DFT results

Calculations on PtCu3 (space group C2/m) with DFT-r2SCAN yield a Cu-site bond length averaged over the 12 nearest neighbours of 2.611 Å.
Calculations on ScRuCo2C (space group No. 123) with DFT-HSE06 (remark: doubtful) yield an elastic modulus C44 of 81.74 GPa, a Poisson's ratio (Voigt–Reuss–Hill average) of 0.281, a speed of sound (longitudinal, polycrystalline) of 6.238 km s⁻¹, a speed of sound (shear waves, polycrystal) of 3.446 km s⁻¹ and a Debye temperature derived from elastic moduli of 497.6 K.